Calculated properties

wurtzite AlN in P63mc, Ce on Al's site, charge +1, no free-carrier scattering, averaged over directions by r2SCAN + T-matrix and Boltzmann transport (remark: this method missed its lab check on dopants that give free carriers; the defect's scattering is probably a little low) => critical defect density n_c for a 10% loss of lattice thermal conductivity (LTC) at 300 K 1.5e+18 cm⁻³, critical defect density n_c for a 50% loss of lattice thermal conductivity (LTC) at 300 K 3.6e+19 cm⁻³
diamond-cubic Ge in Fd-3m, interstitial Li, charge +1, no free-carrier scattering by r2SCAN + T-matrix and Boltzmann transport (remark: this method missed its lab check on dopants that give free carriers) => critical defect density n_c for a 10% loss of lattice thermal conductivity (LTC) at 300 K 9.7e+19 cm⁻³
C in Fd-3m, Co on C's site, charge +1, no free-carrier scattering by r2SCAN + T-matrix and Boltzmann transport (remark: this method missed its lab check on dopants that give free carriers) => critical defect density n_c for a 10% loss of lattice thermal conductivity (LTC) at 300 K 1.6e+18 cm⁻³, critical defect density n_c for a 50% loss of lattice thermal conductivity (LTC) at 300 K 2.6e+19 cm⁻³
β-carborundum, P on the C site (P_C), q = +1, no scattering by free electrons or holes by HSE06 (partly with r2SCAN force constants) + T-matrix and Boltzmann transport (remark: the same calculation in r2SCAN missed its lab check on dopants that give free carriers; the defect's scattering is probably a little low; may not be converged in the phonon mesh) => critical defect density n_c for a 10% loss of lattice thermal conductivity (LTC) at 300 K 9.3e+18 cm⁻³, critical defect density n_c for a 50% loss of lattice thermal conductivity (LTC) at 300 K 2.5e+20 cm⁻³
IGZO (ZnInGaO4) in R3m, Mg on the Zn site (Mg_Zn), ordered model, q = 0, orientational average by PBEsol (partly with r2SCAN force constants) + T-matrix and Boltzmann transport (remark: the same calculation in r2SCAN missed its lab check; the real, disordered material conducts heat much less well) => critical defect density n_c for a 10% loss of lattice thermal conductivity (LTC) at 300 K 2.2e+20 cm⁻³
ZB indium(III) arsenide, Zr on the In site (Zr_In), q = +1, no scattering by free electrons or holes by r2SCAN + T-matrix and Boltzmann transport (remark: this method missed its lab check on dopants that give free carriers; the defect's scattering is probably a little low; the host's gap nearly or wholly closes in this functional) => critical defect density n_c for a 10% loss of lattice thermal conductivity (LTC) at 300 K 1.5e+19 cm⁻³, critical defect density n_c for a 50% loss of lattice thermal conductivity (LTC) at 300 K 2.3e+20 cm⁻³
zinc-blende InP in F-43m, Si on P's site, charge -1, no free-carrier scattering by HSE06 (partly with r2SCAN force constants) + T-matrix and Boltzmann transport (remark: the same calculation in r2SCAN missed its lab check on dopants that give free carriers; the defect's scattering is probably a little low; the change in the bonds probably reaches beyond the atoms calculated) => critical defect density n_c for a 10% loss of lattice thermal conductivity (LTC) at 300 K 3.4e+19 cm⁻³, critical defect density n_c for a 50% loss of lattice thermal conductivity (LTC) at 300 K 5.6e+20 cm⁻³
magnesia (MgO) in Fm-3m, Ag on the Mg site (Ag_Mg), q = -1, no scattering by free electrons or holes by PBEsol (partly with r2SCAN force constants) + T-matrix and Boltzmann transport (remark: the same calculation in r2SCAN missed its lab check on dopants that give free carriers; the defect's scattering is probably a little low) => critical defect density n_c for a 10% loss of lattice thermal conductivity (LTC) at 300 K 2.4e+19 cm⁻³, critical defect density n_c for a 50% loss of lattice thermal conductivity (LTC) at 300 K 3.7e+20 cm⁻³
boron nitride (BN) in F-43m, Ni on the B site (Ni_B), neutral charge state, spin magnetic moment 3 μ_B by HSE06 (partly with r2SCAN force constants) + T-matrix and Boltzmann transport (remark: the same calculation in r2SCAN missed its lab check; leaves out scattering by the defect's spin or reorientation; from a small supercell, whose images affect the defect strongly) => critical defect density n_c for a 10% loss of lattice thermal conductivity (LTC) at 300 K 3.2e+18 cm⁻³, critical defect density n_c for a 50% loss of lattice thermal conductivity (LTC) at 300 K 6.7e+19 cm⁻³
diamond cubic Si in Fd-3m, Cu on Si's site, charge -1, no free-carrier scattering by r2SCAN + T-matrix and Boltzmann transport (remark: this method missed its lab check on dopants that give free carriers; rough, as its electronic state depends on the k-points; sensitive to a small gap between the defect's levels) => critical defect density n_c for a 10% loss of lattice thermal conductivity (LTC) at 300 K 1.8e+18 cm⁻³, critical defect density n_c for a 50% loss of lattice thermal conductivity (LTC) at 300 K 3.5e+19 cm⁻³
zincblende Ge0.5Si0.5 in F-43m, B on the Ge site (B_Ge), ordered structure, -1 charge state, electron-phonon scattering neglected by r2SCAN + T-matrix and Boltzmann transport (remark: this method missed its lab check on dopants that give free carriers; the real, disordered material conducts heat much less well) => critical defect density n_c for a 10% loss of lattice thermal conductivity (LTC) at 300 K 1.2e+19 cm⁻³, critical defect density n_c for a 50% loss of lattice thermal conductivity (LTC) at 300 K 1.7e+20 cm⁻³
zincblende boron monoarsenide, F on the As site (F_As), net charge -1 e, 1 unpaired e⁻, F relaxed away from the ideal site, free-carrier scattering not included by HSE06 (partly with r2SCAN force constants) + T-matrix and Boltzmann transport (remark: the same calculation in r2SCAN missed its lab check on dopants that give free carriers; leaves out scattering by the defect's spin or reorientation) => critical defect density n_c for a 10% loss of lattice thermal conductivity (LTC) at 300 K 2.8e+17 cm⁻³, critical defect density n_c for a 50% loss of lattice thermal conductivity (LTC) at 300 K 2.9e+18 cm⁻³
wurtzite gallium(III) nitride in P63mc, Er on the Ga site (Er_Ga), direction-averaged value for charge-neutral defects by r2SCAN + T-matrix and Boltzmann transport (remark: this method missed its lab check) => critical defect density n_c for a 10% loss of lattice thermal conductivity (LTC) at 300 K 3e+18 cm⁻³, critical defect density n_c for a 50% loss of lattice thermal conductivity (LTC) at 300 K 6e+19 cm⁻³
zincblende gallium(III) arsenide, Sn on the Ga site (Sn_Ga), q = +1, no scattering by free electrons or holes by PBEsol (partly with r2SCAN force constants) + T-matrix and Boltzmann transport (remark: the same calculation in r2SCAN missed its lab check on dopants that give free carriers; the defect's scattering is probably a little low) => critical defect density n_c for a 10% loss of lattice thermal conductivity (LTC) at 300 K 4.5e+19 cm⁻³, critical defect density n_c for a 50% loss of lattice thermal conductivity (LTC) at 300 K 8.6e+20 cm⁻³
monoclinic HfO2 in P21/c, As on Hf's site, charge -1, no free-carrier scattering, averaged over directions by PBEsol (partly with r2SCAN force constants) + T-matrix and Boltzmann transport (remark: the same calculation in r2SCAN missed its lab check on dopants that give free carriers; the defect's scattering is probably a little low; the host's anharmonic force constants fit less well than usual) => critical defect density n_c for a 10% loss of lattice thermal conductivity (LTC) at 300 K 1.1e+20 cm⁻³
B3 aluminium antimonide, aluminum monovacancy (V_Al), q = -3, no scattering by free electrons or holes by r2SCAN + T-matrix and Boltzmann transport (remark: this method missed its lab check on dopants that give free carriers; the defect's scattering is probably a little low; the change in the bonds probably reaches beyond the atoms calculated; a lower structure may have been missed; this charge state may not be the stable one) => critical defect density n_c for a 10% loss of lattice thermal conductivity (LTC) at 300 K 1.8e+18 cm⁻³, critical defect density n_c for a 50% loss of lattice thermal conductivity (LTC) at 300 K 2.8e+19 cm⁻³
zinc-blende AlAs in F-43m, Sb on As's site, neutral by HSE06 (partly with r2SCAN force constants) + T-matrix and Boltzmann transport (remark: the same calculation in r2SCAN missed its lab check) => critical defect density n_c for a 10% loss of lattice thermal conductivity (LTC) at 300 K 7.5e+18 cm⁻³, critical defect density n_c for a 50% loss of lattice thermal conductivity (LTC) at 300 K 1.1e+20 cm⁻³
zinc-blende AlP in F-43m, B on P's site, charge -2, no free-carrier scattering by r2SCAN + T-matrix and Boltzmann transport (remark: this method missed its lab check on dopants that give free carriers; the defect's scattering is probably a little low) => critical defect density n_c for a 10% loss of lattice thermal conductivity (LTC) at 300 K 3.2e+19 cm⁻³, critical defect density n_c for a 50% loss of lattice thermal conductivity (LTC) at 300 K 5.5e+20 cm⁻³
bixbyite indium sesquioxide, Zn on the In site (Zn_In), In position of site symmetry C2, defect charge -1, electron-phonon scattering not included by r2SCAN + T-matrix and Boltzmann transport (remark: this method missed its lab check on dopants that give free carriers; the defect's scattering is probably a little low) => critical defect density n_c for a 10% loss of lattice thermal conductivity (LTC) at 300 K 2.6e+20 cm⁻³
cubic gallium(III) phosphide, Cu interstitial (Cu_i), q = +1, no scattering by free electrons or holes by r2SCAN + T-matrix and Boltzmann transport (remark: this method missed its lab check on dopants that give free carriers; the defect's scattering is probably a little low; may not be converged in the phonon mesh) => critical defect density n_c for a 10% loss of lattice thermal conductivity (LTC) at 300 K 7.1e+17 cm⁻³, critical defect density n_c for a 50% loss of lattice thermal conductivity (LTC) at 300 K 2.9e+19 cm⁻³
α-gallia in R-3c, Zr on the Ga site (Zr_Ga), q = +1, without phonon-carrier scattering, orientational average by r2SCAN + T-matrix and Boltzmann transport (remark: this method missed its lab check on dopants that give free carriers; the defect's scattering is probably a little low) => critical defect density n_c for a 10% loss of lattice thermal conductivity (LTC) at 300 K 1.4e+20 cm⁻³
wurtzite BeO in P63mc, interstitial Li, charge +1, no free-carrier scattering, averaged over directions by HSE06 (partly with r2SCAN force constants) + T-matrix and Boltzmann transport (remark: the same calculation in r2SCAN missed its lab check on dopants that give free carriers; the defect's scattering is probably a little low) => critical defect density n_c for a 10% loss of lattice thermal conductivity (LTC) at 300 K 1.5e+19 cm⁻³, critical defect density n_c for a 50% loss of lattice thermal conductivity (LTC) at 300 K 3e+20 cm⁻³
wurtzite zinc(II) oxide in P63mc, Se on the O site (Se_O), direction-averaged value for charge-neutral defects by PBEsol (partly with r2SCAN force constants) + T-matrix and Boltzmann transport (remark: the same calculation in r2SCAN missed its lab check) => critical defect density n_c for a 10% loss of lattice thermal conductivity (LTC) at 300 K 1.1e+19 cm⁻³, critical defect density n_c for a 50% loss of lattice thermal conductivity (LTC) at 300 K 2.6e+20 cm⁻³
zinc-blende BP in F-43m, interstitial Cr, neutral by HSE06 (partly with r2SCAN force constants) + T-matrix and Boltzmann transport (remark: the same calculation in r2SCAN missed its lab check; from a small supercell, whose images affect the defect strongly) => critical defect density n_c for a 10% loss of lattice thermal conductivity (LTC) at 300 K 2.6e+18 cm⁻³, critical defect density n_c for a 50% loss of lattice thermal conductivity (LTC) at 300 K 3.9e+19 cm⁻³